Formula	Space group	Case	Theory	Remark	Result	experiment
Sc₂Al	P6₃/mmc	-	rSCAN	-	mean density of states in a window of roughly ±0.2 eV centred on E_F 1.209 states/eV per atom	-
rock-salt InAs	Fm-3m	at 1 GPa	vdW-DF-C09	-	mean density of states in a window of roughly ±0.2 eV centred on E_F 0.585 states/eV per atom; Fermi velocity averaged over the Fermi surface 8.210 10⁵ m/s; polycrystalline shear modulus in the Voigt-Reuss-Hill approximation 29.53 GPa; isotropic Young's modulus in the Voigt–Reuss–Hill (VRH) scheme 77.95 GPa; c11 153.7 GPa; c12 31.43 GPa	InAs (F-43m) at ambient pressure: shear modulus = 30.5 GPa (isotropic average), Young's modulus = 74 GPa
Nb5Ni2	I4/mmm	-	HSEsol	-	mean density of states in a window of roughly ±0.2 eV centred on E_F 0.774 states/eV per atom	-
Ta2AlSe2	R-3m	-	optB88-vdW	-	mean density of states in a window of roughly ±0.2 eV centred on E_F 0.465 states/eV per atom	-
PdSi₂	Fm-3m	-	HSE03	-	mean density of states in a window of roughly ±0.2 eV centred on E_F 0.258 states/eV per atom; Fermi velocity averaged over the Fermi surface 9.145 10⁵ m/s	-
BaSbAs2	C2/m	+6.75% shear strain between [010] and [100]	r²SCAN	-	mean density of states in a window of roughly ±0.2 eV centred on E_F 0.052 states/eV per atom; energy relative to the unstrained structure 11.33 meV atom⁻¹; shear stress 1.754 GPa	-
Pt₅Cu	Amm2	-	HSE	-	mean density of states in a window of roughly ±0.2 eV centred on E_F 0.826 states/eV per atom	-
Ti₂VMo₂	R-3m	at 4 GPa	LDA	-	mean density of states in a window of roughly ±0.2 eV centred on E_F 1.266 states/eV per atom	-
Cu₃AsS₄	P-43m	+1% biaxial strain in the (111) plane	r²SCAN	-	mean density of states in a window of roughly ±0.2 eV centred on E_F 0.290 states/eV per atom; energy relative to the unstrained structure 1.493 meV atom⁻¹; mean biaxial stress (tension positive) 1.447 GPa	-
Ag5Cu3	Amm2	+1.6% uniaxial strain along [010], other dimensions held	r²SCAN	-	mean density of states in a window of roughly ±0.2 eV centred on E_F 0.261 states/eV per atom; uniaxial stress (tension positive) 2.417 GPa	-
Cu₅Sn	Cmmm	at 12 GPa	r²SCAN	-	mean density of states in a window of roughly ±0.2 eV centred on E_F 0.262 states/eV per atom	-
Hf2Ga2C	R-3m	-	LDA	-	mean density of states in a window of roughly ±0.2 eV centred on E_F 0.444 states/eV per atom	-
HfSn2	Cmcm	+1.5% shear strain between [001] and [010]	r²SCAN	-	mean density of states in a window of roughly ±0.2 eV centred on E_F 0.336 states/eV per atom; energy relative to the unstrained structure 0.837 meV atom⁻¹; shear stress 0.770 GPa	-
Ti4Al3	P6/mmm	-	HSE	-	mean density of states in a window of roughly ±0.2 eV centred on E_F 0.388 states/eV per atom; polycrystalline shear modulus in the Voigt-Reuss-Hill approximation 105.6 GPa; isotropic Young's modulus in the Voigt–Reuss–Hill (VRH) scheme 247.0 GPa; c11 280.8 GPa; c12 43.49 GPa; c13 61.91 GPa	-
Pb₂CdSSe₂	I4mm	+1.6% biaxial strain in the (001) plane	LDA	-	mean density of states in a window of roughly ±0.2 eV centred on E_F 0.086 states/eV per atom	-
Pd₃Au₃In₂	Pmmm	-1% uniaxial strain along [001]	GGA-PBEsol	doubtful: the k-mesh, or the interpolation on it, may be too coarse	mean density of states in a window of roughly ±0.2 eV centred on E_F 0.375 states/eV per atom	-
Zr₂AgNi₃In₂	P-4m2	+1.5% uniaxial strain along [001]	SOGGA11	-	mean density of states in a window of roughly ±0.2 eV centred on E_F 0.733 states/eV per atom; energy relative to the unstrained structure 0.334 meV atom⁻¹; uniaxial stress (tension positive) 0.764 GPa	-
A15 Ti₃Ir	-	+1.5% uniaxial strain along [110]	r²SCAN-L	doubtful: the cells may differ in a second way, such as a distortion that only some of them made, so their differences needn't come from the stated change	mean density of states in a window of roughly ±0.2 eV centred on E_F 1.258 states/eV per atom	-
TiMo₂Se₆	P3m1	+1.8% shear strain between [1-100] and [11-20]	HSE06+D3(BJ)	-	mean density of states in a window of roughly ±0.2 eV centred on E_F 0.065 states/eV per atom	-
La3Mg4Lu	P4/mmm	+2.25% biaxial strain in the (001) plane, other dimensions held	rev-vdW-DF2	-	mean density of states in a window of roughly ±0.2 eV centred on E_F 1.135 states/eV per atom	-
ZrAu₃	Pmmn	-	LDA	-	mean density of states in a window of roughly ±0.2 eV centred on E_F 0.509 states/eV per atom	-
LuIrAl	P-62m	-	optPBE-vdW	-	mean density of states in a window of roughly ±0.2 eV centred on E_F 0.632 states/eV per atom	-
MnCoBi₃	Cmmm	+5.4% shear strain between [001] and [010]	AM05	-	mean density of states in a window of roughly ±0.2 eV centred on E_F 0.591 states/eV per atom; spin polarization near E_F -4.20 %; largest local spin magnetic moment μ_spin 3.685 Bohr magnetons	-
ZrSc₂Pt₃Hg₃	Amm2	on the lattice of ZrSc2Pt3Zn3	r²SCAN+D3(BJ)	-	mean density of states in a window of roughly ±0.2 eV centred on E_F 0.639 states/eV per atom	-
Co₂Ag₃	R-3m	-	r²SCAN	-	mean density of states in a window of roughly ±0.2 eV centred on E_F 0.540 states/eV per atom; spin polarization near E_F -52.51 %; largest local spin magnetic moment μ_spin 2.058 Bohr magnetons	-
LaNiSn2	Cmcm	+1.6% biaxial strain in the (001) plane, other dimensions held	GGA-PBEsol	-	mean density of states in a window of roughly ±0.2 eV centred on E_F 0.485 states/eV per atom; energy relative to the unstrained structure 6.590 meV atom⁻¹; mean biaxial stress (tension positive) 2.828 GPa	-
Ca2MnBiO6	C2/m	-2.4% uniaxial strain along [010], other dimensions held	GGA-PBEsol	-	mean density of states in a window of roughly ±0.2 eV centred on E_F 0.295 states/eV per atom; spin polarization near E_F 30.15 %; largest local spin magnetic moment μ_spin 2.605 Bohr magnetons; energy relative to the unstrained structure 5.667 meV atom⁻¹; uniaxial stress (tension positive) -5.899 GPa	-
PdCo₂Si₄	R-3m	-	GGA-PBEsol	-	mean density of states in a window of roughly ±0.2 eV centred on E_F 0.453 states/eV per atom	-
Cr₂N	P4₂/mnm	-	rSCAN	-	mean density of states in a window of roughly ±0.2 eV centred on E_F 1.148 states/eV per atom	-
Pt3Co3Ni4	P3m1	-	r²SCAN	-	mean density of states in a window of roughly ±0.2 eV centred on E_F 0.952 states/eV per atom; spin polarization near E_F -66.84 %; largest local spin magnetic moment μ_spin 1.967 Bohr magnetons	-
ZrTi2MoN4	R3m	-1.5% biaxial strain in the (0001) plane, other dimensions held	GGA-PBEsol	doubtful: the average over energy may be far from the value at the Fermi level itself, and can even change the other way	mean density of states in a window of roughly ±0.2 eV centred on E_F 0.423 states/eV per atom	-
ZrTi₂N₃	I4/mmm	-2.25% uniaxial strain along [110], other dimensions held	r²SCAN	-	mean density of states in a window of roughly ±0.2 eV centred on E_F 0.370 states/eV per atom; energy relative to the unstrained structure 10.24 meV atom⁻¹; uniaxial stress (tension positive) -14.37 GPa	-